Calculated properties

Calculations on germanium (Ge) (space group Fd-3m, cubic) (in compression along [110], other stresses relaxed) with RPBE yield a true compressive stress (at 12% compressive strain) of 15.5 GPa, a true compressive stress (at 13% compressive strain) of 16.4 GPa, a true compressive stress (at 14% compressive strain) of 16.7 GPa, a true compressive stress (at 15% compressive strain) of 16.4 GPa and a true compressive stress (at 16% compressive strain) of 15.1 GPa.

Calculations on TaN (space group P-6m2) (WC-type structure, in compression along [0001], other stresses relaxed) with RPBE yield a true compressive stress (at 0.8% compressive strain) of 5.96 GPa, a true compressive stress (at 2% compressive strain) of 15.4 GPa, a true compressive stress (at 4% compressive strain) of 32.4 GPa, a true compressive stress (at 6% compressive strain) of 51.5 GPa, a true compressive stress (at 8% compressive strain) of 72.6 GPa and a true compressive stress (at 10% compressive strain) of 95.9 GPa.

With PBEsol, we obtain for titanium disilicide (TiSi<sub>2</sub>) (space group Fddd, orthorhombic) (C54 structure, axes b < a < c, in compression along [001], other stresses relaxed) (remark: past the first instability in r2SCAN) a true compressive stress (at 16% compressive strain) of 84.5 GPa, a true compressive stress (at 16.6% compressive strain) of 85.1 GPa and a true compressive stress (at 18% compressive strain) of 82.4 GPa.

With r2SCAN, we obtain for silicon nitride (Si<sub>3</sub>N<sub>4</sub>) (space group P6<sub>3</sub>/m, hexagonal) (β-Si3N4-type structure, in compression along [2-1-10], other stresses relaxed) (remark: the structure may change to another form before the highest stress) a true compressive stress (at 14.5% compressive strain) of 37.5 GPa, a true compressive stress (at 14.8% compressive strain) of 37.6 GPa, a true compressive stress (at 15% compressive strain) of 37.8 GPa, a true compressive stress (at 15.2% compressive strain) of 38.6 GPa, a true compressive stress (at 15.5% compressive strain) of 39.1 GPa and a true compressive stress (at 15.8% compressive strain) of 39.9 GPa.

Calculations on gallium oxide (Ga<sub>2</sub>O<sub>3</sub>) (space group C2/m, monoclinic) (β-gallia-type structure, axes b < c < a, β = 104°, in compression along [010], other stresses relaxed) with PBEsol (remark: past the first instability in r2SCAN) yield a true compressive stress (at 12% compressive strain) of 43.6 GPa, a true compressive stress (at 14% compressive strain) of 53.8 GPa, a true compressive stress (at 16% compressive strain) of 65.2 GPa, a true compressive stress (at 18% compressive strain) of 78.0 GPa, a true compressive stress (at 20% compressive strain) of 93.0 GPa and a true compressive stress (at 22% compressive strain) of 109.9 GPa.

Calculations on ruthenium aluminide (RuAl) (space group Pm-3m, cubic) (in compression along [100], other stresses relaxed) with r2SCAN (remark: the structure may change to another form before the highest stress; past the first instability in r2SCAN) yield a true compressive stress (at 30% compressive strain) of 170.4 GPa.

Calculations on molybdenum disilicide (MoSi<sub>2</sub>) (space group I4/mmm, tetragonal) (C11b structure, in compression along [001], other stresses relaxed) with PBEsol (remark: past the first instability in r2SCAN) yield a true compressive stress (at 30% compressive strain) of 420.4 GPa.

Calculations on W (space group Im-3m) (in compression along [111], other stresses relaxed) with r2SCAN (remark: past the first instability in r2SCAN) yield a true compressive stress (at 18% compressive strain) of 171.6 GPa, a true compressive stress (at 20% compressive strain) of 205.2 GPa, a true compressive stress (at 22% compressive strain) of 247.6 GPa, a true compressive stress (at 24% compressive strain) of 302.4 GPa, a true compressive stress (at 26% compressive strain) of 368.6 GPa and a true compressive stress (at 28% compressive strain) of 446.9 GPa.

With r2SCAN, we obtain for silicon carbide (SiC) (space group P6<sub>3</sub>mc, hexagonal) (4H polytype, in compression along [2-1-10], other stresses relaxed) a true compressive stress (at 0.8% compressive strain) of 4.11 GPa, a true compressive stress (at 2% compressive strain) of 10.6 GPa, a true compressive stress (at 4% compressive strain) of 22.2 GPa, a true compressive stress (at 6% compressive strain) of 35.2 GPa, a true compressive stress (at 8% compressive strain) of 49.5 GPa and a true compressive stress (at 10% compressive strain) of 65.6 GPa.

With PBEsol, we obtain for copper (Cu) (space group Fm-3m, cubic) (in compression along [111], other stresses relaxed) a true compressive stress (at 12% compressive strain) of 27.5 GPa.

Calculations on nickel monoaluminide (NiAl) (space group Pm-3m, cubic) (in compression along [111], other stresses relaxed) with RPBE yield a true compressive stress (at 0.8% compressive strain) of 2.22 GPa, a true compressive stress (at 2% compressive strain) of 5.87 GPa, a true compressive stress (at 4% compressive strain) of 13.0 GPa, a true compressive stress (at 6% compressive strain) of 21.6 GPa, a true compressive stress (at 8% compressive strain) of 31.8 GPa and a true compressive stress (at 10% compressive strain) of 44.0 GPa.

With r2SCAN, we obtain for nickel monosilicide (NiSi) (space group Pnma, orthorhombic) (MnP-type structure, axes b < a < c, in compression along [010], other stresses relaxed) (remark: not well converged with the k-mesh, so an early peak may not be real) a true compressive stress (at 0.8% compressive strain) of 0.69 GPa, a true compressive stress (at 2% compressive strain) of 1.62 GPa, a true compressive stress (at 3% compressive strain) of 2.39 GPa, a true compressive stress (at 4% compressive strain) of 3.12 GPa, a true compressive stress (at 4.5% compressive strain) of 3.01 GPa and a true compressive stress (at 5% compressive strain) of 2.71 GPa.

With PBEsol, we obtain for cobalt disilicide (CoSi<sub>2</sub>) (space group Fm-3m, cubic) (fluorite-type structure, in compression along [100], other stresses relaxed) a true compressive stress (at 12% compressive strain) of 32.6 GPa.

Calculations on gallium nitride (GaN) (space group P6<sub>3</sub>mc, hexagonal) (wurtzite structure, in compression along [0001], other stresses relaxed) with r2SCAN yield a true compressive stress (at 0.8% compressive strain) of 2.84 GPa, a true compressive stress (at 2% compressive strain) of 7.08 GPa, a true compressive stress (at 4% compressive strain) of 14.1 GPa, a true compressive stress (at 6% compressive strain) of 21.0 GPa, a true compressive stress (at 8% compressive strain) of 26.4 GPa and a true compressive stress (at 10% compressive strain) of 30.8 GPa.

Calculations on SiO2 (space group P3121) (α-quartz structure, in compression along [2-1-10], other stresses relaxed) with PBEsol yield a true compressive stress (at 12% compressive strain) of 9.01 GPa, a true compressive stress (at 14% compressive strain) of 10.2 GPa, a true compressive stress (at 16% compressive strain) of 11.1 GPa, a true compressive stress (at 17.1% compressive strain) of 11.2 GPa, a true compressive stress (at 18% compressive strain) of 11.2 GPa and a true compressive stress (at 19% compressive strain) of 10.7 GPa.

With RPBE, we obtain for AlN (space group P63mc) (wurtzite structure, in compression along [2-1-10], other stresses relaxed) a true compressive stress (at 12% compressive strain) of 52.1 GPa and a true compressive stress (at 14% compressive strain) of 64.8 GPa.